We ran AMSET without the carriers' screening of phonons (r2SCAN's bands fitted to HSE06's, with spin-orbit coupling) on Cu6HfTaTe7I [R3m, no. 160] (temperature: 300, bands: hse06, carriers: electrons, doping: 19) and found that its μn at 300 K from AMSET is 25 cm2/V·s, its AMSET electron mobility along the second-best axis at 300 K is 24 cm2/V·s, its relative contribution of polar optical phonons to electron scattering in the pure crystal at 300 K is 77 %, its inverse electron lifetime due to polar phonons in the impurity-free crystal at 300 K is 28.0 per ps, its μe (n = 10¹⁹ cm⁻³, 300 K, AMSET) is 12 cm2/V·s and its σ (AMSET, ne = 10¹⁹ cm⁻³, T = 300 K) is 19 S/cm. When sulvanite-type copper vanadium telluride [P-43m, no. 215] (temperature: 300, bands: hse06, carriers: electrons, doping: 19) is calculated with AMSET without the carriers' screening of phonons (r2SCAN's bands fitted to HSE06's, with spin-orbit coupling), the μn at 300 K from AMSET is 89 cm2/V·s, the AMSET electron mobility along the second-best axis at 300 K is 89 cm2/V·s, the relative contribution of polar optical phonons to electron scattering in the pure crystal at 300 K is 95 %, the inverse electron lifetime due to polar phonons in the impurity-free crystal at 300 K is 18.0 per ps, the μe (n = 10¹⁹ cm⁻³, 300 K, AMSET) is 49 cm2/V·s and the σ (AMSET, ne = 10¹⁹ cm⁻³, T = 300 K) is 79 S/cm.